Computed values

Calculations on a substitutional Mg impurity in diamond cubic silicon (Fd-3m) (charge 0, C3v but nearly Td symmetry, atom: the defect's Mg, with 4 Si as neighbours) with HSE06 at r2SCAN's lattice yield an Einstein wavenumber ν̃_E in the stiffest direction with the remaining atoms held fixed (supercell of 64 sites, one k-point) of 302 cm^-1.

Calculations on an O atom (bonded to 2 In, 1 Ga and 1 Zn at 1.94 to 2.23 Å) in non-crystalline In–Ga–Zn oxide with [In]:[Ga]:[Zn] = 2:2:1 (non-defective cell, melt-quench realization 2) with LAK on r2SCAN geometries (remark: such values missed their lab check; a learned potential made the glass) yield a ¹⁷O QCC (C_Q) of -1.66 MHz.

Calculations on the reaction Mo(CH2CHCH2)Cp(CO)2(g) + 3 H2(g) → Mo(s) + 4 C2H4(g) + 2 CO(g) with RPBE//rev-vdW-DF2 (remark: this method missed its lab check, putting depositions too far uphill) yield a ΔE_elec of reaction of 1.42 eV, a thermodynamic driving force as ΔG of reaction at 200 °C, each gas at 1 bar of -0.33 eV, a thermodynamic driving force as ΔG of reaction at 300 °C, each gas at 1 bar of -0.74 eV and a thermodynamic driving force as ΔG of reaction at 400 °C, each gas at 1 bar of -1.14 eV.

Calculations on one HF molecule in hydrogen-free a-SiOC containing 9 at.% carbon (Si42C10O64 cell) (lowest-energy solute site in one amorphous cell, centred 2.59 Å from the nearest atom of the solute-free host, minimum solute–host separation r(H–O) = 1.68 Å) with rev-vdW-DF2 on r2SCAN+rVV10 geometries (remark: not checked against measurements; the glass is a bond-switching model; for the intact gas, which may also react with the glass) yield a dissolution energy (referenced to the free gas, negative if favorable) of -0.49 eV.